Relaxed structures from a DFT study of an O vacancy near the interface of orthorhombic Hf0.5Zr0.5O2(100) on amorphous Al2O3

They can include metastable forms and reference structures, such as a clean host or a free molecule. Learned potentials proposed many of the starting structures, and made any amorphous part.

A periodic cell (Al54Hf25O180Zr25, charge +2), relaxed in HSE06:
284
Lattice="11.3069 0 0 0.0483 11.343 0 0 0 24.4208" pbc="T T T"
O 6.222 1.593 0.106
O 7.117 3.966 0.059
O 3.622 8.179 0.113
O 7.507 8.706 0.117
O 4.495 10.777 0.097
O 1.387 3.404 0.18
O 4.708 4.496 0.244
O 8.629 6.121 0.171
O 10.072 10.086 0.382
O 8.995 2.194 0.492
O 11.139 6.473 0.522
O 1.823 10.996 0.519
Zr 6.429 11.095 0.935
Zr 1.923 1.646 1.131
Zr 8.877 4.258 1.142
Zr 4.151 6.385 1.051
Zr 11.108 8.334 1.222
Hf 1.078 5.076 1.413
Hf 9.88 0.624 1.541
Hf 5.55 3.038 1.464
Hf 7.558 7.224 1.501
Hf 3.257 9.732 1.459
O 3.788 1.826 1.822
O 8.169 10.966 1.975
O 10.651 4.06 2.091
O 1.548 8.607 2.072
O 5.932 6.21 2.253
O 9.458 7.931 2.418
O 0.424 1.147 2.488
O 2.802 5.648 2.518
O 5.098 10.215 2.469
O 7.317 3.415 2.566
O 6.066 1.219 2.715
O 3.868 8.004 2.741
O 1.635 3.403 2.792
O 8.374 5.676 2.801
O 10.582 10.284 2.856
O 0.391 6.415 3.107
O 7.119 8.555 3.119
O 2.663 10.949 3.122
O 9.411 1.774 3.217
O 4.897 3.962 3.218
Zr 4.363 0.63 3.714
Zr 8.818 9.661 3.695
Zr 11.157 2.893 3.769
Zr 2.124 7.423 3.775
Zr 6.606 5.126 3.851
Hf 7.572 1.839 4.068
Hf 3.087 4.079 4.103
Hf 9.894 6.369 4.067
Hf 5.346 8.64 4.083
Hf 0.82 10.895 4.083
O 3.219 2.022 4.649
O 7.749 11.114 4.646
O 10.039 4.346 4.687
O 5.496 6.616 4.742
O 0.975 8.865 4.656
O 0.182 1.276 5.128
O 2.441 5.817 5.115
O 9.243 8.101 5.092
O 4.724 10.381 5.125
O 6.964 3.532 5.186
O 5.827 1.294 5.388
O 1.336 3.536 5.412
O 8.108 5.833 5.401
O 3.579 8.113 5.385
O 10.391 10.37 5.425
O 8.872 2.031 5.831
O 4.38 4.296 5.849
O 11.155 6.578 5.812
O 6.651 8.855 5.835
O 2.131 11.087 5.838
Zr 1.983 1.775 6.39
Zr 8.768 4.076 6.401
Zr 4.244 6.351 6.395
Zr 11.033 8.629 6.369
Zr 6.535 10.894 6.38
Hf 10.015 0.618 6.7
Hf 5.519 2.87 6.74
Hf 0.972 5.131 6.701
Hf 7.78 7.417 6.722
Hf 3.3 9.69 6.725
O 10.591 3.977 7.333
O 6.084 6.3 7.347
O 1.573 8.585 7.294
O 8.345 10.831 7.329
O 3.803 1.74 7.353
O 0.482 1.107 7.736
O 2.732 5.661 7.686
O 7.278 3.408 7.765
O 9.544 7.957 7.766
O 5.079 10.191 7.811
O 6.17 1.135 8.049
O 8.48 5.656 7.996
O 3.959 7.913 8.004
O 10.701 10.195 8
O 1.622 3.367 8.052
O 0.402 6.284 8.444
O 9.429 1.738 8.501
O 4.928 4.01 8.506
O 7.214 8.512 8.54
O 2.734 10.795 8.504
Zr 2.136 7.387 8.942
Zr 4.428 0.547 9.043
Zr 11.131 2.837 9.046
Zr 6.668 5.143 9.007
Zr 8.921 9.727 9.027
Hf 3.115 3.918 9.334
Hf 9.924 6.378 9.331
Hf 0.866 10.808 9.276
Hf 7.628 1.804 9.421
Hf 5.409 8.524 9.422
O 0.943 8.795 9.899
O 3.24 1.928 9.979
O 7.719 11.084 10.02
O 10.155 4.367 10.056
O 5.487 6.511 10.078
O 2.46 5.681 10.198
O 0.242 1.166 10.307
O 7.082 3.572 10.319
O 9.367 8.145 10.415
O 8.125 5.899 10.534
O 3.469 8.044 10.567
O 4.813 10.27 10.55
O 10.351 10.429 10.619
O 5.774 1.315 10.732
O 1.343 3.44 10.733
O 8.917 1.996 11.164
O 4.371 4.197 11.245
O 11.112 6.61 11.202
O 6.666 8.692 11.218
O 2.167 10.871 11.199
Zr 1.903 1.508 11.543
Zr 3.94 6.19 11.511
Zr 8.614 4.133 11.634
Zr 11.155 8.762 11.631
Zr 6.555 10.823 11.736
Hf 0.721 4.987 11.877
Hf 8.106 7.457 11.911
Hf 3.456 9.484 12.103
Hf 10.042 0.599 12.166
Hf 5.31 2.678 12.251
O 10.387 4.131 12.721
O 2.248 5.984 12.696
O 8.471 10.636 12.71
O 3.407 1.95 12.815
O 1.604 8.491 12.81
O 0.393 1.648 12.921
O 7.098 3.345 12.948
O 8.16 5.732 13.02
O 4.232 7.562 13.022
O 9.729 8.083 13.137
O 11.191 10.334 13.08
O 6.107 0.881 13.205
O 5.24 9.814 13.339
O 7.397 8.208 13.757
O 9.434 1.93 13.906
O 1.333 3.898 13.895
O 2.9 10.402 13.884
Al 10.954 2.954 13.974
Al 5.668 7.988 13.988
O 4.38 3.821 14.135
Al 1.91 7.097 14.084
Al 8.667 9.504 14.1
Al 2.86 2.919 14.208
Al 1.229 9.931 14.213
Al 7.933 2.71 14.352
O 0.25 6.36 14.536
O 5.894 6.147 14.587
Al 7.648 5.753 14.718
Al 10.155 7.382 14.793
Al 6.369 0.313 14.851
Al 4.44 5.247 15.136
Al 4.183 10.021 15.077
O 2.732 5.882 15.264
O 1.591 8.434 15.287
O 7.71 10.49 15.264
O 8.098 4.151 15.374
Al 0.934 4.923 15.434
O 10.018 9.081 15.393
O 7.017 1.786 15.472
O 2.234 2.162 15.567
O 10.787 3.835 15.615
O 5.167 8.519 15.564
O 0.768 10.995 15.628
O 8.858 6.634 15.701
O 4.986 0.035 15.847
Al 1.593 0.944 16.545
O 3.191 9.993 16.562
Al 10.99 10.009 16.592
Al 9.335 3.957 16.678
O 4.419 4.963 16.892
Al 2.192 8.665 16.968
Al 8.158 10.293 16.974
Al 6.052 8.152 17.078
Al 7.292 1.982 17.179
O 1.183 5.247 17.216
O 9.033 2.315 17.324
O 7.798 8.621 17.344
O 6.609 6.45 17.376
O 9.756 10.898 17.42
Al 2.921 5.691 17.521
Al 4.296 11.057 17.54
O 7.238 0.291 17.738
Al 8.518 6.884 17.682
O 0.39 1.347 17.79
O 6.388 3.233 17.819
O 3.094 7.413 17.767
O 0.689 9.192 17.799
O 2.754 0.707 17.869
Al 5.896 4.862 17.89
O 8.967 5.091 17.97
O 5.307 9.468 17.954
O 10.309 7.17 18.229
Al 10.026 1.157 18.309
Al 0.198 5.878 18.578
O 5.025 0.335 19.04
Al 1.593 1.113 19.197
O 3.109 5.37 19.312
Al 11.326 8.356 19.298
Al 6.856 0.146 19.459
O 1.205 7.027 19.456
Al 4.989 9.256 19.647
O 1.657 2.877 19.745
O 5.837 4.946 19.655
O 7.962 6.813 19.703
O 10.187 2.178 19.807
O 10.836 4.776 19.768
Al 3.043 7.277 19.782
O 4.995 7.506 19.849
O 8.817 0.234 19.911
O 3.21 9.223 19.86
Al 9.026 5.161 19.955
O 0.502 11.194 19.995
O 9.805 8.918 20.132
O 8.088 3.739 20.315
Al 3.038 3.901 20.256
Al 6.288 6.461 20.343
O 6.817 1.657 20.364
O 4.432 2.854 20.353
Al 0.077 3.253 20.43
O 6.422 10.056 20.365
O 2.716 0.568 20.528
Al 4.389 1.103 20.476
Al 6.252 3.399 20.497
Al 8.593 2.03 20.639
Al 10.23 10.602 20.661
Al 2.03 10.256 20.761
O 0.802 8.947 20.968
Al 8.89 7.712 21.147
O 9.303 6.012 21.564
O 3.021 7.189 21.8
O 2.5 4.313 21.943
O 4.974 0.313 21.976
O 7.727 8.716 22.044
O 0.212 2.789 22.134
O 6.392 6.265 22.079
Al 6.297 10.321 22.118
O 6.221 3.531 22.302
O 8.731 2.081 22.408
O 0.457 6.366 22.447
Al 0.257 8.123 22.41
O 2.764 10.108 22.428
O 10.258 10.576 22.41
O 5.28 8.904 22.543
Al 2.117 5.919 22.651
Al 3.578 8.566 22.807
Al 1.786 2.996 22.929
O 9.854 7.997 22.902
Al 3.621 0.145 23.129
Al 6.573 7.793 23.112
Al 10.051 6.016 23.294
O 2.73 1.618 23.408
Al 7.287 2.504 23.398
Al 10.185 2.483 23.422
Al 6.056 4.991 23.418
Al 8.833 9.588 23.407
O 7.417 10.879 23.391
O 10.036 4.24 23.785
O 0.802 8.952 23.83
Al 0.232 10.687 23.813
O 11.143 1.099 24.227
O 5.931 6.688 24.344
O 2.427 5.838 24.375

A periodic cell (Al54Hf25O180Zr25, charge +1, net moment 1 μB), relaxed in HSE06:
284
Lattice="11.3069 0 0 0.0483 11.343 0 0 0 24.4208" pbc="T T T"
O 6.218 1.597 0.102
O 7.117 3.968 0.056
O 3.621 8.179 0.115
O 7.522 8.692 0.11
O 4.491 10.779 0.094
O 1.389 3.401 0.176
O 4.707 4.497 0.236
O 8.631 6.116 0.172
O 10.074 10.083 0.384
O 8.987 2.193 0.487
O 11.141 6.47 0.518
O 1.818 10.996 0.516
Zr 6.421 11.106 0.941
Zr 1.92 1.645 1.132
Zr 8.874 4.257 1.146
Zr 4.151 6.386 1.052
Zr 11.106 8.327 1.225
Hf 1.079 5.074 1.415
Hf 9.875 0.625 1.544
Hf 5.547 3.043 1.464
Hf 7.559 7.223 1.503
Hf 3.253 9.735 1.46
O 3.785 1.831 1.812
O 8.164 10.968 1.967
O 10.651 4.06 2.083
O 1.543 8.613 2.072
O 5.931 6.205 2.245
O 9.456 7.933 2.418
O 0.421 1.151 2.486
O 2.801 5.652 2.517
O 5.093 10.221 2.464
O 7.313 3.42 2.562
O 6.06 1.225 2.712
O 3.862 8.01 2.741
O 1.631 3.41 2.792
O 8.371 5.678 2.8
O 10.569 10.294 2.864
O 0.387 6.421 3.102
O 7.112 8.559 3.109
O 2.657 10.957 3.116
O 9.406 1.782 3.21
O 4.89 3.965 3.214
Zr 4.356 0.636 3.72
Zr 8.809 9.663 3.703
Zr 11.153 2.898 3.774
Zr 2.12 7.43 3.782
Zr 6.599 5.133 3.857
Hf 7.569 1.845 4.072
Hf 3.083 4.088 4.109
Hf 9.892 6.374 4.073
Hf 5.34 8.649 4.087
Hf 0.814 10.901 4.092
O 3.21 2.029 4.64
O 7.746 11.121 4.639
O 10.033 4.35 4.678
O 5.48 6.622 4.726
O 0.972 8.87 4.656
O 0.173 1.285 5.123
O 2.433 5.828 5.116
O 9.236 8.107 5.091
O 4.714 10.39 5.118
O 6.956 3.538 5.181
O 5.825 1.3 5.385
O 1.333 3.547 5.415
O 8.107 5.837 5.394
O 3.576 8.122 5.391
O 10.394 10.375 5.435
O 8.868 2.039 5.824
O 4.373 4.307 5.843
O 11.15 6.584 5.813
O 6.647 8.864 5.817
O 2.121 11.096 5.834
Zr 1.973 1.786 6.4
Zr 8.76 4.085 6.407
Zr 4.241 6.362 6.405
Zr 11.03 8.634 6.388
Zr 6.524 10.9 6.387
Hf 10.002 0.624 6.71
Hf 5.511 2.877 6.742
Hf 0.971 5.143 6.714
Hf 7.775 7.425 6.722
Hf 3.279 9.697 6.739
O 3.796 1.741 7.331
O 10.588 3.993 7.322
O 6.082 6.298 7.31
O 1.556 8.593 7.306
O 8.333 10.84 7.323
O 0.471 1.119 7.729
O 2.733 5.673 7.69
O 7.273 3.416 7.754
O 9.543 7.96 7.766
O 5.063 10.207 7.799
O 6.158 1.15 8.048
O 8.467 5.671 7.996
O 3.927 7.94 8.022
O 10.679 10.206 8.018
O 1.623 3.389 8.06
O 9.422 1.762 8.491
O 4.922 4.011 8.498
O 0.401 6.291 8.46
O 7.199 8.528 8.496
O 2.714 10.816 8.503
Zr 4.411 0.572 9.049
Zr 11.126 2.858 9.044
Zr 6.653 5.155 9.014
Zr 2.138 7.381 8.991
Zr 8.894 9.723 9.049
Hf 9.907 6.386 9.348
Hf 0.85 10.815 9.289
Hf 7.624 1.819 9.421
Hf 3.119 3.974 9.355
Hf 5.405 8.555 9.42
O 0.956 8.808 9.924
O 3.232 1.961 9.971
O 10.125 4.369 10.039
O 5.468 6.54 9.977
O 7.718 11.118 10.002
O 2.523 5.724 10.213
O 0.228 1.188 10.294
O 7.074 3.578 10.318
O 9.316 8.129 10.419
O 8.101 5.882 10.543
O 4.77 10.316 10.524
O 10.335 10.432 10.626
O 5.765 1.335 10.733
O 1.331 3.478 10.728
O 3.532 8.049 10.656
O 6.697 8.798 11.122
O 8.907 2 11.169
O 11.125 6.617 11.185
O 2.138 10.915 11.197
O 4.39 4.224 11.26
Zr 1.882 1.55 11.533
Zr 8.613 4.137 11.644
Zr 4.047 6.241 11.617
Zr 11.096 8.756 11.642
Zr 6.527 10.837 11.718
Hf 0.736 5.016 11.897
Hf 7.966 7.422 11.934
Hf 3.399 9.53 12.104
Hf 10.018 0.599 12.182
Hf 5.306 2.695 12.255
O 10.406 4.121 12.705
O 2.297 5.926 12.695
O 8.447 10.652 12.715
O 3.398 1.956 12.796
O 1.547 8.521 12.786
O 0.382 1.643 12.922
O 7.099 3.338 12.957
O 8.227 5.705 13.059
O 9.676 8.074 13.125
O 11.146 10.335 13.099
O 6.077 0.868 13.219
O 5.203 9.755 13.239
O 3.912 7.598 13.323
O 7.367 8.213 13.79
O 9.432 1.942 13.921
O 1.344 3.877 13.907
Al 5.615 7.898 13.927
O 2.881 10.422 13.899
Al 10.96 2.961 13.972
Al 2.095 7.134 14.036
Al 8.66 9.487 14.087
Al 2.861 2.896 14.21
O 4.392 3.783 14.152
Al 1.212 9.908 14.204
Al 7.931 2.719 14.364
O 0.3 6.376 14.477
O 5.892 6.107 14.637
Al 7.658 5.751 14.73
Al 10.177 7.359 14.75
Al 6.386 0.316 14.856
Al 4.187 9.981 15.054
Al 4.454 5.196 15.165
O 2.746 5.828 15.309
O 1.629 8.417 15.274
O 7.738 10.503 15.265
O 8.089 4.148 15.401
Al 0.95 4.961 15.408
O 10.034 9.055 15.385
O 7.013 1.793 15.485
O 5.218 8.522 15.528
O 2.269 2.11 15.561
O 10.794 3.862 15.605
O 0.769 10.967 15.634
O 8.893 6.618 15.706
O 4.998 0.001 15.829
Al 1.615 0.904 16.537
O 3.212 9.967 16.559
Al 10.994 9.976 16.587
Al 9.353 3.967 16.672
O 4.439 4.928 16.92
Al 6.085 8.15 17.037
Al 2.203 8.645 16.954
Al 8.178 10.292 16.968
Al 7.313 1.984 17.186
O 1.174 5.247 17.215
O 9.057 2.315 17.312
O 7.827 8.618 17.335
O 6.631 6.449 17.378
O 9.778 10.888 17.426
Al 2.922 5.675 17.492
Al 4.316 11.031 17.523
O 7.263 0.29 17.741
Al 8.541 6.879 17.667
O 0.417 1.343 17.781
O 3.098 7.395 17.767
O 0.7 9.169 17.797
O 2.769 0.674 17.869
O 6.416 3.224 17.859
Al 5.923 4.858 17.898
O 5.332 9.446 17.943
O 8.975 5.085 17.978
O 10.317 7.159 18.246
Al 10.054 1.159 18.283
Al 0.209 5.868 18.584
O 5.041 0.32 19.026
Al 1.611 1.098 19.19
O 3.108 5.356 19.301
Al 11.338 8.346 19.301
Al 6.87 0.132 19.46
O 1.212 7.016 19.47
Al 4.998 9.239 19.632
O 1.664 2.861 19.746
O 5.848 4.944 19.663
O 7.969 6.81 19.71
O 10.193 2.154 19.798
O 10.844 4.76 19.77
Al 3.052 7.26 19.766
O 8.81 0.215 19.936
O 4.996 7.493 19.857
O 3.219 9.212 19.851
Al 9.034 5.154 19.953
O 0.514 11.185 19.992
O 9.817 8.911 20.135
Al 3.044 3.892 20.249
O 4.439 2.844 20.345
O 8.102 3.725 20.315
Al 6.298 6.46 20.346
O 6.819 1.644 20.365
Al 0.081 3.234 20.424
O 6.421 10.043 20.364
O 2.732 0.556 20.523
Al 4.406 1.091 20.463
Al 6.263 3.39 20.487
Al 8.598 2.011 20.637
Al 10.239 10.596 20.662
Al 2.043 10.245 20.756
O 0.812 8.942 20.971
Al 8.897 7.706 21.145
O 9.312 6.005 21.564
O 3.031 7.181 21.803
O 2.504 4.306 21.939
O 4.982 0.307 21.971
O 7.735 8.714 22.04
O 0.213 2.781 22.13
O 6.405 6.263 22.082
Al 6.303 10.313 22.116
O 6.227 3.529 22.295
O 8.734 2.075 22.406
O 0.463 6.362 22.447
Al 0.263 8.119 22.412
O 2.774 10.1 22.424
O 10.267 10.572 22.412
O 5.288 8.899 22.549
Al 2.123 5.912 22.648
Al 3.587 8.558 22.806
Al 1.787 2.992 22.925
O 9.86 7.992 22.901
Al 3.625 0.142 23.12
Al 6.584 7.789 23.113
Al 10.056 6.011 23.294
O 2.728 1.612 23.4
Al 7.292 2.505 23.399
Al 10.184 2.48 23.422
Al 6.057 4.989 23.415
Al 8.837 9.584 23.408
O 7.417 10.874 23.394
O 10.036 4.236 23.784
O 0.804 8.949 23.832
Al 0.233 10.684 23.818
O 11.139 1.098 24.229
O 5.929 6.689 24.341
O 2.428 5.835 24.374

A periodic cell (Al54Hf25O180Zr25), relaxed in HSE06:
284
Lattice="11.3069 0 0 0.0483 11.343 0 0 0 24.4208" pbc="T T T"
O 7.112 3.96 0.047
O 6.204 1.595 0.094
O 3.617 8.17 0.119
O 7.538 8.666 0.102
O 4.48 10.776 0.092
O 1.381 3.387 0.166
O 4.702 4.49 0.232
O 8.63 6.1 0.171
O 10.075 10.065 0.391
O 8.982 2.183 0.493
O 11.137 6.453 0.513
O 1.807 10.985 0.517
Zr 6.41 11.109 0.942
Zr 1.912 1.633 1.13
Zr 8.868 4.244 1.147
Zr 4.146 6.38 1.055
Zr 11.104 8.305 1.229
Hf 1.077 5.062 1.415
Hf 9.87 0.614 1.549
Hf 5.539 3.041 1.465
Hf 7.557 7.21 1.505
Hf 3.247 9.731 1.461
O 3.777 1.831 1.802
O 8.153 10.961 1.958
O 10.647 4.054 2.078
O 1.537 8.613 2.074
O 5.924 6.195 2.242
O 9.449 7.926 2.417
O 0.416 1.147 2.485
O 2.795 5.649 2.519
O 5.087 10.22 2.461
O 7.305 3.417 2.559
O 6.052 1.224 2.709
O 3.854 8.009 2.743
O 1.624 3.409 2.791
O 8.365 5.672 2.799
O 10.553 10.298 2.876
O 0.38 6.425 3.09
O 7.102 8.554 3.099
O 2.65 10.958 3.112
O 9.398 1.781 3.207
O 4.882 3.961 3.213
Zr 4.347 0.637 3.726
Zr 8.794 9.658 3.707
Zr 11.147 2.896 3.777
Zr 2.112 7.433 3.788
Zr 6.591 5.134 3.863
Hf 7.562 1.847 4.076
Hf 3.075 4.09 4.115
Hf 9.886 6.374 4.075
Hf 5.333 8.653 4.089
Hf 0.806 10.901 4.1
O 3.201 2.032 4.633
O 7.739 11.126 4.631
O 10.024 4.348 4.669
O 5.47 6.624 4.721
O 0.968 8.87 4.656
O 0.162 1.288 5.121
O 2.424 5.833 5.121
O 9.227 8.108 5.084
O 4.703 10.395 5.112
O 6.947 3.541 5.181
O 5.819 1.304 5.382
O 1.327 3.552 5.415
O 8.103 5.837 5.389
O 3.572 8.127 5.395
O 10.395 10.374 5.447
O 8.859 2.043 5.82
O 4.363 4.313 5.84
O 11.145 6.585 5.803
O 6.643 8.872 5.8
O 2.113 11.102 5.829
Zr 1.961 1.792 6.407
Zr 8.755 4.09 6.413
Zr 4.235 6.37 6.415
Zr 11.019 8.635 6.405
Zr 6.516 10.906 6.392
Hf 9.988 0.624 6.721
Hf 5.501 2.884 6.749
Hf 0.968 5.152 6.725
Hf 7.766 7.43 6.72
Hf 3.263 9.703 6.748
O 3.788 1.744 7.315
O 10.586 4.001 7.308
O 6.074 6.297 7.296
O 1.542 8.607 7.31
O 8.321 10.847 7.315
O 0.463 1.124 7.724
O 2.734 5.679 7.704
O 7.267 3.425 7.755
O 9.529 7.964 7.754
O 5.052 10.219 7.791
O 6.146 1.165 8.046
O 8.453 5.682 7.994
O 3.908 7.956 8.031
O 10.654 10.212 8.036
O 1.618 3.404 8.064
O 0.386 6.312 8.445
O 9.416 1.781 8.479
O 4.912 4.018 8.497
O 7.18 8.543 8.459
O 2.7 10.833 8.498
Zr 11.119 2.871 9.049
Zr 6.646 5.162 9.025
Zr 2.128 7.381 9.021
Zr 4.398 0.591 9.051
Zr 8.863 9.722 9.076
Hf 0.837 10.815 9.299
Hf 7.622 1.844 9.42
Hf 3.11 4.014 9.377
Hf 9.892 6.399 9.358
Hf 5.401 8.583 9.421
O 5.47 6.566 9.944
O 0.957 8.818 9.934
O 3.226 1.984 9.96
O 10.096 4.373 10.002
O 7.727 11.167 9.984
O 2.463 5.736 10.236
O 0.219 1.198 10.289
O 7.058 3.588 10.331
O 9.303 8.126 10.402
O 4.752 10.34 10.506
O 8.088 5.879 10.551
O 10.323 10.44 10.634
O 5.753 1.353 10.727
O 1.324 3.484 10.728
O 3.549 8.053 10.682
O 6.766 8.9 11.036
O 8.911 2.022 11.162
O 11.139 6.624 11.17
O 2.126 10.933 11.194
O 4.4 4.269 11.258
Zr 1.877 1.565 11.529
Zr 11.054 8.753 11.649
Zr 8.632 4.157 11.653
Zr 4.152 6.307 11.681
Zr 6.518 10.87 11.71
Hf 0.81 5.064 11.886
Hf 7.83 7.407 11.962
Hf 3.392 9.548 12.109
Hf 10.01 0.61 12.181
Hf 5.32 2.735 12.238
O 10.453 4.143 12.661
O 2.365 5.927 12.727
O 8.442 10.685 12.715
O 3.409 1.974 12.77
O 1.506 8.535 12.789
O 0.384 1.648 12.924
O 7.104 3.369 12.957
O 8.269 5.706 13.083
O 9.67 8.08 13.126
O 11.118 10.35 13.115
O 6.109 0.914 13.222
O 5.2 9.814 13.186
O 3.831 7.686 13.407
Al 5.636 7.808 13.829
O 7.393 8.243 13.831
O 9.429 1.978 13.904
Al 10.964 2.99 13.941
O 1.365 3.873 13.915
O 2.871 10.425 13.905
Al 2.102 7.156 14.042
O 4.405 3.784 14.149
Al 8.682 9.502 14.075
Al 2.88 2.894 14.197
Al 1.2 9.902 14.195
Al 7.915 2.722 14.36
O 0.31 6.372 14.461
Al 7.666 5.745 14.738
O 5.908 6.069 14.719
Al 10.176 7.354 14.733
Al 6.404 0.319 14.845
Al 4.222 9.938 15.005
Al 4.463 5.174 15.19
O 1.59 8.416 15.288
O 7.783 10.538 15.266
O 8.082 4.142 15.406
Al 0.962 4.966 15.402
O 2.751 5.815 15.35
O 10.041 9.048 15.401
O 7.008 1.798 15.498
O 5.277 8.508 15.461
O 2.336 2.09 15.556
O 10.798 3.877 15.583
O 0.779 10.962 15.64
O 8.918 6.594 15.722
O 5.07 11.309 15.81
Al 1.661 0.885 16.512
O 3.246 9.92 16.526
Al 9.36 3.994 16.646
Al 11.018 9.954 16.591
O 4.446 4.899 16.944
Al 2.211 8.63 16.949
Al 6.123 8.143 16.973
Al 8.215 10.297 16.962
Al 7.33 1.983 17.192
O 1.163 5.226 17.221
O 9.081 2.329 17.265
O 7.858 8.621 17.323
O 6.65 6.451 17.393
O 9.818 10.899 17.444
Al 2.918 5.654 17.479
Al 4.342 10.987 17.492
Al 8.555 6.874 17.666
O 7.313 0.291 17.764
O 0.475 1.375 17.752
O 3.083 7.372 17.776
O 0.716 9.156 17.811
O 2.788 0.616 17.857
O 6.443 3.22 17.887
Al 5.941 4.856 17.9
O 5.349 9.404 17.918
O 8.976 5.074 17.984
Al 10.116 1.205 18.184
O 10.325 7.14 18.261
Al 0.209 5.841 18.596
O 5.058 0.286 19
Al 1.64 1.067 19.177
O 3.098 5.33 19.299
Al 0.042 8.326 19.309
Al 6.886 0.092 19.474
O 1.207 6.985 19.492
Al 4.991 9.206 19.603
O 5.858 4.937 19.666
O 7.972 6.8 19.718
O 10.17 2.081 19.764
O 1.659 2.824 19.752
O 10.838 4.71 19.764
Al 3.049 7.232 19.762
O 3.215 9.189 19.837
O 4.983 7.468 19.867
Al 9.029 5.127 19.952
O 0.523 11.174 19.988
O 8.735 0.145 20.069
O 9.831 8.892 20.14
Al 3.033 3.868 20.247
O 4.434 2.827 20.328
O 8.111 3.686 20.314
Al 6.301 6.454 20.346
Al 4.439 1.07 20.442
O 6.785 1.626 20.36
Al 0.059 3.174 20.404
O 6.394 10.005 20.36
O 2.76 0.529 20.509
Al 6.261 3.375 20.469
Al 8.576 1.954 20.641
Al 2.052 10.226 20.749
Al 10.236 10.584 20.667
O 0.823 8.926 20.975
Al 8.902 7.689 21.143
O 9.316 5.984 21.56
O 3.034 7.161 21.811
O 2.491 4.283 21.937
O 4.993 0.291 21.967
O 7.739 8.705 22.036
O 0.191 2.745 22.117
O 6.415 6.254 22.083
Al 6.31 10.287 22.112
O 6.216 3.525 22.283
O 8.717 2.059 22.41
O 0.463 6.348 22.447
Al 0.265 8.106 22.413
O 2.781 10.083 22.419
O 10.287 10.549 22.42
Al 2.121 5.893 22.648
O 5.294 8.882 22.567
Al 3.591 8.541 22.809
Al 1.767 2.967 22.914
O 9.86 7.974 22.898
Al 3.63 0.132 23.104
Al 6.593 7.775 23.116
Al 10.055 5.994 23.291
O 2.714 1.591 23.387
Al 7.272 2.501 23.387
Al 10.168 2.462 23.425
Al 6.052 4.983 23.411
Al 8.84 9.57 23.41
O 7.413 10.854 23.401
O 10.032 4.219 23.779
O 0.805 8.929 23.838
Al 0.234 10.667 23.826
O 11.129 1.085 24.232
O 5.924 6.679 24.34
O 2.425 5.822 24.375
